Computed values

formula; space group; functional; V/N [Å^3/atom]
rhombohedral Ge2Bi2Te5; R3m; rev-vdW-DF2; 31.8
Fe3Co; Pm-3m; MACE-MPA-0 (machine-learned potential); 11.8